Calculated properties

## SnGeS4 [P-42c]
PET-OMat-S (machine-learned potential) results
G$_{Hill}$: 10.76 GPa
VRH Young's modulus: 27.81 GPa
C11: 36.64 GPa
C12: 8.81 GPa
C13: 19.61 GPa
C33: 33.19 GPa

## CsCu$_{3}$SSe [P3m1, No. 156]
hybrid DFT (HSE06) results
calculated bandgap energy: 2.84 eV